Computed values

Q: What does HSE06 on r2SCAN geometries give for an H atom (of a hydroxyl; nearest O at 0.973 and 2.37 Å; its O has Ga at 2.08 Å (which has 5 O), Zn at 2.11 Å (4 O), In at 2.19 Å (5 O)) at an O vacancy holding two H (charge +2; as one H on metal and a hydroxyl; the missing O was bonded to 2 In and 1 Ga; nearest metals Ga at 1.8 Å, In at 2.1 Å, In at 3.0 Å, Ga at 3.7 Å and Ga at 3.7 Å) in amorphous InGaZnO₄ (remark: such values missed their lab check, which had only other elements; a learned potential made the glass)?
A: The ²H quadrupole coupling constant C_Q is 0.279 MHz and the asymmetry parameter of the nuclear quadrupole interaction is 0.06.

Q: What does HSE06 on r2SCAN geometries give for an H atom (neighbours In at 1.94 Å (which has 5 O), In at 1.96 Å (4 O); nearest O at 2.55 and 2.65 Å) at an O vacancy holding one H (charge +1; as H on metal; the missing O was bonded to 3 In; nearest metals In at 1.9 Å, In at 2.2 Å, In at 2.8 Å, In at 3.3 Å and In at 3.6 Å) in amorphous 10:1:1 indium-gallium-zinc oxide (remark: such values missed their lab check, which had only other elements; a learned potential made the glass)?
A: The ²H quadrupole coupling constant C_Q is 0.055 MHz and the asymmetry parameter of the nuclear quadrupole interaction is 0.23.